Co2InBr8 (space group C2/m) by r2SCAN+U+rVV10 → electrons per atom (filled shells, Co 3d) 7.3, band centre from the valence band top (filled shells, Co 3d) -3.47 eV, electrons per atom (filled shells, In 5s) 0.9, band centre from the valence band top (filled shells, In 5s) -6.00 eV, electrons per atom (filled shells, In 5p) 1.5, electrons per atom (filled shells, Br 4p) 5.4
GePH (space group Cmc21) by r2SCAN+rVV10 → nearest neighbours (P–H) 1.42 Å, nearest neighbours (Ge–P) 2.41 Å
NbVMn₂ (space group Pmma, No. 51) by DFT-r2SCAN → absorption of a small sphere in water (400 to 700 nm) 11 μm²/μm³, absorption of a small sphere in water (700 to 1350 nm) 6.1 μm²/μm³
Ti₅GeSb₂ (space group I4/mcm, No. 140) by DFT-r2SCAN → electrons per atom (filled shells, Ti 3d) 3.1, band centre from the Fermi level (filled shells, Ti 3d) -1.56 eV, electrons per atom (filled shells, Ge 4s) 1.3, band centre from the Fermi level (filled shells, Ge 4s) -9.50 eV, electrons per atom (filled shells, Ge 4p) 3.2, band centre from the Fermi level (filled shells, Ge 4p) -3.66 eV
YSc₂HfN₄ (space group P2/m, No. 10) by DFT-r2SCAN → volume 12.2 Å³ per atom
VCo₉Al₂ (space group P4/mmm, No. 123) by DFT-r2SCAN → field gradient Vzz (V) 0.19 ×10²¹ V/m², field gradient's asymmetry (V) 0.00, quadrupole coupling size (V) 0.244 MHz, highest NQR line (V) 0.052 MHz, field gradient Vzz (Al) -0.03 ×10²¹ V/m²
Ca₆PtZn₅ (space group Cmmm, No. 65) by DFT-r2SCAN → states at the Fermi level 0.63 per eV per atom
C₁₂H₈AgF₆N₆P (space group P1̄, No. 2) by r2SCAN+rVV10 → electrons per atom (filled shells, N 2p) 3.1, band centre from the valence band top (filled shells, N 2p) -5.43 eV, electrons per atom (filled shells, H 1s) 0.6, band centre from the valence band top (filled shells, H 1s) -6.72 eV, electrons per atom (filled shells, F 2p) 5.4, band centre from the valence band top (filled shells, F 2p) -6.11 eV